Simulation summary

At the r2SCAN-D4//ωB97X-D3(BJ) level, gaseous Ir(allyl)(CO) (name: (allyl)(carbonyl)iridium) (remark: not checked against measurements) shows a vertical IP of 7.66 eV, an adiabatic ionization potential of 7.55 eV, a vertical electron affinity (VEA) of 1.11 eV, an EA_ad of 1.35 eV and a vertical photodetachment energy of the anion of 1.43 eV.

At the B2GP-PLYP-D3(BJ)//ωB97X-D3(BJ) level, the gas-phase dissociative ionization e⁻ + FeCpMe(CO) → FeMe(CO)⁺ + Cp + 2 e⁻ (remark: not checked against measurements) shows an E<sub>th</sub> (thermochemical, 0 K) of 10.55 eV.

At the rev-vdW-DF2 level, Ni(iPr-amd) adsorbed on Ni-terminated δ-Ni2Si(100) (axes b < a < c) (iPr-amd: N,N'-diisopropylacetamidinate) shows a net charge of the adsorbed species by Bader analysis of -0.57 e, a ΔΦ upon adsorption (1 adsorbate per 1.57 nm²) of -1.07 eV and a wavenumber of the stiffest harmonic adsorbate mode of 3072 1/cm.

At the rev-vdW-DF2//r2SCAN+rVV10 level, the reaction 1/2 Br2(g) → Br(surface) on bare Ru(0001) following bromine adsorption, 11.9 × 10¹⁴ cm⁻² Br added (simulation cell with a 0.76 nm² cross-section parallel to the surface) (remark: r2SCAN+rVV10 missed its lab check; a rebuilt layer, which a real surface needn't reach) shows a mean reaction energy between zero coverage and this coverage of -1.39 eV and an average ΔE of reaction over the coverage range from 7.9 per nm² to the present coverage of -0.15 eV.